Measurements on Pu1 Rh3 (Pm-3m) find a formation enthalpy of -198 kJ/mol (298 K, Knudsen effusion mass spectrometry). With SOGGA, we obtain for Pu1 Rh3 in #221 (remark: doubtful: it includes the strain energy of another functional's geometry) an E_f of -0.2 eV atom⁻¹.

With r²SCAN+SOC, we obtain for Ba1 Ge2 Pd1 Si1(100) surface in #107 (4.5 Å film) an electronic density of states near the Fermi level (within about 0.2 eV) of 0.571 states/eV per atom.

With PBEsol0, we obtain for a neutral Se vacancy in CdZn2S2Se in P63mc (48-atom cell) a calculated width of the largest electronic gap close to EF of 2.616 eV and a calculated energy gap between occupied and unoccupied states of 2.616 eV.

Calculations on Cu2 Rb2 S4 Zr1(010) surface in #12 (3.8 Å film) with GGA-PBEsol yield an ionization potential (IP) of 4.0 eV.

Calculations on W_Sr in tetragonal SrTiO₃ (1 in 8) with r²SCAN+rVV10 (remark: doubtful: differences from other cells or methods may come from unequal k-meshes, smearings or other settings) yield a highest spin magnetic moment among all atomic sites of 1.490 μ_B.

With HSE, we obtain for neutral Ni_Al in Al1 Co3 Nb1 Ni3 in #38 (32-atom cell, from the pure elements) (remark: doubtful: it includes the strain energy of another functional's geometry) a defect formation energy of 1.2 eV.

Calculations on Ba2 O6 Sc1 Sn1 in #123 with r²SCAN yield a lattice parameter along the a axis of 4.162 Å, a lattice parameter c of 8.296 Å, a calculated density of 6.174 g/cm^3, a mean nearest-neighbour (NN) spacing of 2.233 Å and an average distance between Sn and its 6 nearest neighbours of 2.064 Å.

Calculations on Ce1 Sn1(101̄0) surface in #194 (3.8 Å film) with r²SCAN yield a work function Φ of 3.9 eV.

Calculations on neutral Va_V (13-fold site) in Pd2 V3 in #139 (25-atom cell, V-rich) with TM (remark: doubtful: it includes the strain energy of another functional's geometry) yield a defect formation energy of 2.6 eV.

Calculations on Zn substituting for Ga in AgCd2GaTe4 in I-42m (1 in 4) with r²SCAN yield a lattice parameter along the a axis of 6.416 Å, a lattice parameter c of 12.75 Å, an average nearest-neighbor distance at the 4-coordinate dopant site of 2.646 Å and a relative change in mean atomic volume of -0.437 %.

With GGA-PBEsol, we obtain for Ag_Au (site 1 of 3) in Al3 Au4 Sr2 Zn1 in #21 (1 in 12) a substitutional energy of 0.8 eV.

With PET-MAD-S 1.6 (machine-learned potential), we obtain for the (11-20) surface of Ag3Cu2Al3 in R3m (5.7 Å film) a surface energy per unit area of 1.1 J m⁻².

Calculations on neutral Rh_Al (next to 8 Rh) in Al4 Cu1 Rh3 in #47 (32-atom cell) with r²SCAN yield an electronic density of states near the Fermi level (within about 0.4 eV) of 0.427 states/eV per atom.

With PET-OMat-S+D3(BJ) (machine-learned potential), we obtain for Ga2 Si1 Te1 in #122 an E_f of -0.1 eV atom⁻¹.

Calculations on Ge_N (site 2 of 3) in Ba2 N3 V1 in #64 (1 in 12) with MS2 (remark: doubtful: it includes the strain energy of another functional's geometry) yield a substitutional energy of 3.2 eV.

With HSE, we obtain for In2 Pt1 in #140 a calculated VBM–CBM gap of 0.0 eV.

With HSE06+D3(BJ), we obtain for neutral Va_W (6-fold site) in ordered TaWS₃.₅Te₀.₅ in #1 (24-atom cell, from the pure elements) (remark: doubtful: it includes the strain energy of another functional's geometry) a defect formation energy of 5.0 eV.

Calculations on In2 Te3 in #164 with PBEsol+D3(BJ) yield an electronic density of states near the Fermi level (within about 0.4 eV) of 0.474 states/eV per atom.

With r²SCAN, we obtain for Pd4 Pt5(010) surface in #71 (16.5 Å film) a mean nearest-neighbour (NN) spacing of 2.713 Å, a height difference between the highest and lowest nuclei in the film of 15.36 Å and a shortest interatomic distance of 2.668 Å.

In the lab, Nb1 O4 Y1 (C2/c) shows a band gap of 4.1 eV. Calculations on Nb1 O4 Y1 in #13 with GGA-PBEsol yield a calculated VBM–CBM gap of 3.4 eV.

Calculations on Pt1 Se4 Ta2 Te2 in #12 with optB88-vdW yield a calculated VBM–CBM gap of 0.0 eV.

With optB86b-vdW, we obtain for As4 Mo1 V1(010) surface in #8 (9.8 Å film) a work function Φ of 4.8 eV.

Calculations on Nb2 Ru5 Ti3(110) surface in #123 (8.7 Å film) with r²SCAN yield a surface energy per unit area of 2.4 J m⁻².

Calculations on Ru1 Ti5 in #194 with HSE yield a calculated VBM–CBM gap of 0.0 eV.